Computed values

1. alpha-beryllia, N replacing O (N_{O}), charge state -1, free-carrier scattering neglected, defect concentration 1 × 10²⁰ cm⁻³, T = 300 K, RTA: r2SCAN + T-matrix and Boltzmann transport (remark: this method missed its lab check on dopants that give free carriers; the defect's scattering is probably a little low; the change in the bonds probably reaches beyond the atoms calculated) phonon frequency (below which 50% of the heat is carried) 10 THz, phonon mean free path (below which 50% of the heat is carried) 77 nm
2. 3C-silicon carbide, Mg at an interstitial site (Mgᵢ), charge state +2, free-carrier scattering neglected, defect concentration 1 × 10²⁰ cm⁻³, T = 300 K, RTA: HSE06 (partly with r2SCAN force constants) + T-matrix and Boltzmann transport (remark: the same calculation in r2SCAN missed its lab check on dopants that give free carriers; the defect's scattering is probably a little low; may not be converged in the phonon mesh) phonon frequency (below which 50% of the heat is carried) 3.3 THz, phonon mean free path (below which 50% of the heat is carried) 1100 nm
3. cubic boron arsenide, Sb replacing B (Sb_{B}), neutral defects, 1 × 10²⁰ cm⁻³, 300 K, RTA: r2SCAN + T-matrix and Boltzmann transport (remark: this method missed its lab check; rough, as its electronic state depends on the k-points; rough, as an atom is too loosely held to be harmonic) phonon frequency (below which 50% of the heat is carried) 4.6 THz, phonon mean free path (below which 50% of the heat is carried) 93 nm
4. beta-silicon nitride in P6₃/m, Al replacing Si (Al_{Si}), charge state -1, free-carrier scattering neglected, defect concentration 1 × 10²⁰ cm⁻³, T = 300 K, RTA: PBEsol (partly with r2SCAN force constants) + T-matrix and Boltzmann transport (remark: the same calculation in r2SCAN missed its lab check on dopants that give free carriers; the defect's scattering is probably a little low; this method makes the pure crystal's conductivity far too high) phonon frequency (below which 50% of the heat is carried) 4.3 THz, phonon mean free path (below which 50% of the heat is carried) 240 nm
5. silicon, Fe at an interstitial site (Feᵢ), RTA at 300 K, q = +1, S = 3/2, n_def = 1×10²⁰ cm⁻³, without phonon–carrier scattering: HSE06 (partly with r2SCAN force constants) + T-matrix and Boltzmann transport (remark: the same calculation in r2SCAN missed its lab check on dopants that give free carriers; leaves out scattering by the defect's spin or reorientation; rough, as its electronic state depends on the k-points) phonon frequency (below which 50% of the heat is carried) 1.5 THz, phonon mean free path (below which 50% of the heat is carried) 1900 nm
6. carbon in Fd3̄m, substitutional Al atom (Al_{C}), charge state -1, free-carrier scattering neglected, defect concentration 1 × 10²⁰ cm⁻³, T = 300 K, RTA: HSE06 (partly with r2SCAN force constants) + T-matrix and Boltzmann transport (remark: the same calculation in r2SCAN missed its lab check on dopants that give free carriers) phonon frequency (below which 50% of the heat is carried) 5.5 THz, phonon mean free path (below which 50% of the heat is carried) 1900 nm
7. indium gallium zinc oxide in R3m, N replacing O (N_{O}), RTA at 300 K, ordered model, O site with 3 Ga and 1 Zn neighbors, q = -1, defect density 1e20 cm⁻³, without phonon-carrier scattering: PBEsol (partly with r2SCAN force constants) + T-matrix and Boltzmann transport (remark: the same calculation in r2SCAN missed its lab check on dopants that give free carriers; the defect's scattering is probably a little low; the real, disordered material conducts heat much less well) phonon frequency (below which 50% of the heat is carried) 1.6 THz, phonon mean free path (below which 50% of the heat is carried) 190 nm
8. bixbyite In2O3 in Ia-3, Ag on In's site, C2-symmetric In site, neutral, 1e20 defects/cm³, 300 K, relaxation-time approximation: PBEsol (partly with r2SCAN force constants) + T-matrix and Boltzmann transport (remark: the same calculation in r2SCAN missed its lab check; the change in the bonds probably reaches beyond the atoms calculated) phonon frequency (below which 50% of the heat is carried) 1.5 THz, phonon mean free path (below which 50% of the heat is carried) 120 nm
9. indium(III) arsenide, Si replacing In (Si_{In}), charge state +1, free-carrier scattering neglected, defect concentration 1 × 10²⁰ cm⁻³, T = 300 K, RTA: r2SCAN + T-matrix and Boltzmann transport (remark: this method missed its lab check on dopants that give free carriers; the defect's scattering is probably a little low; the host's gap nearly or wholly closes in this functional) phonon frequency (below which 50% of the heat is carried) 0.97 THz, phonon mean free path (below which 50% of the heat is carried) 390 nm
10. aluminum arsenide, F replacing As (F_{As}), neutral, off-site F, vacancy–interstitial-like, defect concentration 1×10²⁰ cm⁻³, 300 K, RTA: r2SCAN + T-matrix and Boltzmann transport (remark: this method missed its lab check) phonon frequency (below which 50% of the heat is carried) 1.5 THz, phonon mean free path (below which 50% of the heat is carried) 360 nm
11. magnesia, H at an interstitial site (Hᵢ), charge state -1, free-carrier scattering neglected, defect concentration 1 × 10²⁰ cm⁻³, T = 300 K, RTA: HSE06 (partly with r2SCAN force constants) + T-matrix and Boltzmann transport (remark: the same calculation in r2SCAN missed its lab check on dopants that give free carriers; the defect's scattering is probably a little low) phonon frequency (below which 50% of the heat is carried) 5.9 THz, phonon mean free path (below which 50% of the heat is carried) 31 nm
12. monoclinic gallia, N replacing O (N_{O}), 1×10²⁰ cm⁻³ defects in charge state -1 on the threefold O site adjoining two tetrahedrally coordinated Ga, 300 K, BTE-RTA excluding scattering by free carriers: r2SCAN + T-matrix and Boltzmann transport (remark: this method missed its lab check on dopants that give free carriers; the defect's scattering is probably a little low) phonon frequency (below which 50% of the heat is carried) 2.3 THz, phonon mean free path (below which 50% of the heat is carried) 84 nm
13. aluminum antimonide, P replacing Al (P_{Al}), neutral defects, 1 × 10²⁰ cm⁻³, 300 K, RTA: r2SCAN + T-matrix and Boltzmann transport (remark: this method missed its lab check) phonon frequency (below which 50% of the heat is carried) 2.0 THz, phonon mean free path (below which 50% of the heat is carried) 130 nm
14. gallium(III) arsenide, Ta replacing Ga (Ta_{Ga}), neutral defect with 2 unpaired electrons, concentration 1 × 10²⁰ cm⁻³, T = 300 K, RTA: HSE06 (partly with r2SCAN force constants) + T-matrix and Boltzmann transport (remark: the same calculation in r2SCAN missed its lab check; leaves out scattering by the defect's spin or reorientation; from a small supercell, whose images affect the defect strongly) phonon frequency (below which 50% of the heat is carried) 1.5 THz, phonon mean free path (below which 50% of the heat is carried) 120 nm
15. cubic boron nitride, Ni replacing B (Ni_{B}), neutral defect with 3 unpaired electrons, concentration 1 × 10²⁰ cm⁻³, T = 300 K, RTA: PBEsol (partly with r2SCAN force constants) + T-matrix and Boltzmann transport (remark: the same calculation in r2SCAN missed its lab check; leaves out scattering by the defect's spin or reorientation; from a small supercell, whose images affect the defect strongly) phonon frequency (below which 50% of the heat is carried) 11 THz, phonon mean free path (below which 50% of the heat is carried) 94 nm
16. alpha-aluminium oxide, Cu replacing Al (Cu_{Al}), neutral defect with 2 unpaired electrons, concentration 1 × 10²⁰ cm⁻³, T = 300 K, RTA: r2SCAN + T-matrix and Boltzmann transport (remark: this method missed its lab check; leaves out scattering by the defect's spin or reorientation) phonon frequency (below which 50% of the heat is carried) 4.5 THz, phonon mean free path (below which 50% of the heat is carried) 56 nm